Computed values

formula  case  theory  remark  electronic activation energy ΔE‡ for breaking the Hf–O bond, referenced to infinitely separated reactants [kJ/mol]
aqueous cleavage of the Hf-O bond of Hf(OH)₃-OSi(OH)₃ (a cluster model of a silicate of Hf) by acid hydrolysis with H₃O⁺  3 further explicit waters, etchant at 1 mol/L, hydrolysis  ωB97M-V/SMD//B3LYP-D4  this method missed its lab check; includes the metal's uptake of water; the metal may hold too few waters; forms with a further bridge, which can be much lower, were left out  -110.2